Simulation summary

lutetium gallium germanide Lu2GaGe2 [P4/mbm] by r²SCAN => density 9.28 g/cm³, energy above competing phases 46 meV/atom, cohesive energy 4.53 eV/atom, states at Fermi level 0.39 per eV per atom